Computed values

1. orthorhombic SnHfThO6 (space group Pna2_1): r2SCAN modulus of elasticity in shear 81 GPa, Young's modulus 212 GPa
2. Pt2TiO6 (space group Pnn2): r2SCAN modulus of elasticity in shear 102 GPa, Young's modulus 267 GPa
3. monoclinic FeAsSe (space group P2_1/c): r²SCAN+rVV10 modulus of elasticity in shear 111 GPa, Young's modulus 263 GPa
4. HfRuIr2Ga2 (space group P-3m1): r²SCAN+rVV10 modulus of elasticity in shear 94 GPa, Young's modulus 250 GPa
5. orthorhombic Ga2PdY (space group Cmcm): r2SCAN modulus of elasticity in shear 55 GPa, Young's modulus 141 GPa
6. rhombohedral ReTi4Zr4 (space group R3): r2SCAN modulus of elasticity in shear 42 GPa, Young's modulus 112 GPa
7. tetragonal In3Cu3Se2S4 (space group P-4m2): r2SCAN modulus of elasticity in shear 26 GPa, Young's modulus 69 GPa
8. orthorhombic Al4Cu3Si4 (space group Ibam): PBEsol modulus of elasticity in shear 45 GPa, Young's modulus 118 GPa
9. cubic MgBiY3Se3 (space group Pm-3m): r²SCAN+rVV10 modulus of elasticity in shear 35 GPa, Young's modulus 89 GPa
10. cubic AgZr3 (space group Pm-3m): r²SCAN+rVV10 modulus of elasticity in shear 20 GPa, Young's modulus 57 GPa
11. CoNi2Pt (space group P4/mmm): r2SCAN modulus of elasticity in shear 104 GPa, Young's modulus 269 GPa
12. Fe2OsTe6 (space group P-31m): r2SCAN modulus of elasticity in shear 85 GPa, Young's modulus 202 GPa
13. NdAlO3 (space group R-3c): r²SCAN+rVV10 modulus of elasticity in shear 128 GPa, Young's modulus 320 GPa
14. antifluorite K2O (space group Fm-3m): r2SCAN modulus of elasticity in shear 15 GPa, Young's modulus 39 GPa
15. hexagonal Bi2Tl (space group P6/mmm): PBEsol modulus of elasticity in shear 12 GPa, Young's modulus 32 GPa
16. cubic Nb6SiSb (space group Pm-3): r2SCAN modulus of elasticity in shear 75 GPa, Young's modulus 198 GPa
17. tetragonal Ba2SiP4 (space group I-42d): r²SCAN+rVV10 modulus of elasticity in shear 32 GPa, Young's modulus 80 GPa
18. cubic Nb2Ti2Cu3O12 (space group Pn-3): r²SCAN+U modulus of elasticity in shear 113 GPa, Young's modulus 292 GPa
19. tetragonal Lu4SiAsSe2 (space group I-4m2): PBEsol modulus of elasticity in shear 58 GPa, Young's modulus 140 GPa
20. tetragonal AuBaO2 (space group P4/mmm): r2SCAN modulus of elasticity in shear 47 GPa, Young's modulus 122 GPa
21. orthorhombic Mo3Cu2Cs2O12 (space group P2_12_12_1): r²SCAN+U modulus of elasticity in shear 20 GPa, Young's modulus 49 GPa
22. orthorhombic InZn2PS2 (space group Cmc2_1): r²SCAN+rVV10 modulus of elasticity in shear 33 GPa, Young's modulus 86 GPa
23. tetragonal BiTlMg (space group P4/nmm): r²SCAN+rVV10 modulus of elasticity in shear 7 GPa, Young's modulus 20 GPa
24. tetragonal BeSi4S9 (space group P4_2/mnm): r2SCAN modulus of elasticity in shear 9 GPa, Young's modulus 25 GPa